Simulation summary

| crystal | method | remark | association energy (positive if bound) for neutral pair from neutral constituents [eV] |
|---|---|---|---|
| Nb substituting for W next to P substituting for S in free-standing single-layer 2H-WS₂ | HSE06 | not checked against measurements | 0.01 |